Simulation summary

When FeGeAsO [P4/nmm, #129] is calculated with r²SCAN+rVV10, the intraband plasma frequency is 4.28 eV, the √⟨v_F²⟩ is 7.07 ×10⁵ m/s, the resistivity–mean free path product (ρλ) is 23.8 ×10⁻¹⁶ Ω m², the minimum plasma frequency is 0.46 eV, the maximum plasma frequency is 5.23 eV and the resistivity–mean free path product along the best axis is 16.0 ×10⁻¹⁶ Ω m².
When Mg$_{16}$Al$_{13}$ [R3m, #160] is calculated with DFT-r2SCAN, the intraband plasma frequency is 4.15 eV, the √⟨v_F²⟩ is 6.37 ×10⁵ m/s, the resistivity–mean free path product (ρλ) is 20.1 ×10⁻¹⁶ Ω m², the minimum plasma frequency is 3.81 eV, the maximum plasma frequency is 4.31 eV and the resistivity–mean free path product along the best axis is 19.0 ×10⁻¹⁶ Ω m².
When Ag$_{4}$Zn$_{3}$Al$_{2}$ [P$\bar{1}$, #2] is calculated with DFT-r2SCAN, the intraband plasma frequency is 6.86 eV, the √⟨v_F²⟩ is 11.8 ×10⁵ m/s, the resistivity–mean free path product (ρλ) is 12.9 ×10⁻¹⁶ Ω m², the minimum plasma frequency is 6.34 eV, the maximum plasma frequency is 7.36 eV and the resistivity–mean free path product along the best axis is 11.9 ×10⁻¹⁶ Ω m².
When SrZnAl [C2/m, #12] is calculated with DFT-r2SCAN, the intraband plasma frequency is 3.89 eV, the √⟨v_F²⟩ is 5.08 ×10⁵ m/s, the resistivity–mean free path product (ρλ) is 18.3 ×10⁻¹⁶ Ω m², the minimum plasma frequency is 3.08 eV, the maximum plasma frequency is 4.35 eV and the resistivity–mean free path product along the best axis is 15.2 ×10⁻¹⁶ Ω m².
When HfTi$_{2}$Ni$_{3}$PdAs$_{4}$ [Pm, #6] is calculated with DFT-r2SCAN, the intraband plasma frequency is 0.97 eV, the √⟨v_F²⟩ is 1.89 ×10⁵ m/s, the resistivity–mean free path product (ρλ) is 109 ×10⁻¹⁶ Ω m², the minimum plasma frequency is 0.73 eV, the maximum plasma frequency is 1.15 eV and the resistivity–mean free path product along the best axis is 82.1 ×10⁻¹⁶ Ω m².
We ran DFT-r2SCAN on TiNi$_{6}$Zn$_{3}$ [P2$_{1}$/m, #11] and found that its intraband plasma frequency is 2.98 eV, its √⟨v_F²⟩ is 3.04 ×10⁵ m/s, its resistivity–mean free path product (ρλ) is 18.5 ×10⁻¹⁶ Ω m², its minimum plasma frequency is 2.17 eV, its maximum plasma frequency is 3.37 eV and its resistivity–mean free path product along the best axis is 15.1 ×10⁻¹⁶ Ω m².
When Sc$_{6}$Pt$_{2}$Ga [Immm, #71] is calculated with DFT-r2SCAN, the intraband plasma frequency is 1.58 eV, the √⟨v_F²⟩ is 1.57 ×10⁵ m/s, the resistivity–mean free path product (ρλ) is 34.5 ×10⁻¹⁶ Ω m², the minimum plasma frequency is 1.36 eV, the maximum plasma frequency is 1.78 eV and the resistivity–mean free path product along the best axis is 27.5 ×10⁻¹⁶ Ω m².
We ran DFT-r2SCAN on Sc$_{3}$Ni$_{4}$ [R$\bar{3}$, #148] and found that its intraband plasma frequency is 2.79 eV, its √⟨v_F²⟩ is 3.11 ×10⁵ m/s, its resistivity–mean free path product (ρλ) is 20.7 ×10⁻¹⁶ Ω m², its minimum plasma frequency is 2.63 eV, its maximum plasma frequency is 2.87 eV and its resistivity–mean free path product along the best axis is 20.0 ×10⁻¹⁶ Ω m².
When MgRh2Cu [C2/m] is calculated with DFT-r2SCAN, the intraband plasma frequency is 5.29 eV, the √⟨v_F²⟩ is 4.69 ×10⁵ m/s, the resistivity–mean free path product (ρλ) is 9.33 ×10⁻¹⁶ Ω m², the minimum plasma frequency is 3.29 eV, the maximum plasma frequency is 6.48 eV and the resistivity–mean free path product along the best axis is 6.65 ×10⁻¹⁶ Ω m².
When BaMg$_{3}$Pd$_{2}$ [Cmcm, #63] is calculated with DFT-r2SCAN, the intraband plasma frequency is 3.09 eV, the √⟨v_F²⟩ is 3.82 ×10⁵ m/s, the resistivity–mean free path product (ρλ) is 21.9 ×10⁻¹⁶ Ω m², the minimum plasma frequency is 2.86 eV, the maximum plasma frequency is 3.26 eV and the resistivity–mean free path product along the best axis is 18.7 ×10⁻¹⁶ Ω m².
When Ti$_{8}$C$_{5}$O$_{3}$ [R$\bar{3}$m, #166] is calculated with DFT-r2SCAN, the intraband plasma frequency is 4.26 eV, the √⟨v_F²⟩ is 4.49 ×10⁵ m/s, the resistivity–mean free path product (ρλ) is 13.0 ×10⁻¹⁶ Ω m², the minimum plasma frequency is 3.44 eV, the maximum plasma frequency is 4.61 eV and the resistivity–mean free path product along the best axis is 11.2 ×10⁻¹⁶ Ω m².
We ran DFT-r2SCAN on CaPt$_{2}$In$_{7}$ [I4/mmm, #139] and found that its intraband plasma frequency is 5.47 eV, its √⟨v_F²⟩ is 9.26 ×10⁵ m/s, its resistivity–mean free path product (ρλ) is 15.8 ×10⁻¹⁶ Ω m², its minimum plasma frequency is 4.79 eV, its maximum plasma frequency is 5.79 eV and its resistivity–mean free path product along the best axis is 14.2 ×10⁻¹⁶ Ω m².
When Cu6In [R-3] is calculated with DFT-r2SCAN, the intraband plasma frequency is 7.79 eV, the √⟨v_F²⟩ is 9.83 ×10⁵ m/s, the resistivity–mean free path product (ρλ) is 8.50 ×10⁻¹⁶ Ω m², the minimum plasma frequency is 7.18 eV, the maximum plasma frequency is 8.08 eV and the resistivity–mean free path product along the best axis is 8.29 ×10⁻¹⁶ Ω m².
We ran DFT-r2SCAN on CdIrAsO6 [P-31c] and found that its intraband plasma frequency is 0.74 eV, its √⟨v_F²⟩ is 1.30 ×10⁵ m/s, its resistivity–mean free path product (ρλ) is 126 ×10⁻¹⁶ Ω m², its minimum plasma frequency is 0.06 eV, its maximum plasma frequency is 0.91 eV and its resistivity–mean free path product along the best axis is 84.0 ×10⁻¹⁶ Ω m².
When tetragonal Fe₂USi₂ [No. 139] is calculated with DFT-r2SCAN, the intraband plasma frequency is 3.61 eV, the √⟨v_F²⟩ is 4.14 ×10⁵ m/s, the resistivity–mean free path product (ρλ) is 18.4 ×10⁻¹⁶ Ω m², the minimum plasma frequency is 3.29 eV, the maximum plasma frequency is 4.18 eV and the resistivity–mean free path product along the best axis is 14.7 ×10⁻¹⁶ Ω m².
When Mg$_{2}$Pd$_{2}$Al [C2/c, #15] is calculated with DFT-r2SCAN, the intraband plasma frequency is 4.64 eV, the √⟨v_F²⟩ is 7.24 ×10⁵ m/s, the resistivity–mean free path product (ρλ) is 18.5 ×10⁻¹⁶ Ω m², the minimum plasma frequency is 3.54 eV, the maximum plasma frequency is 6.10 eV and the resistivity–mean free path product along the best axis is 12.0 ×10⁻¹⁶ Ω m².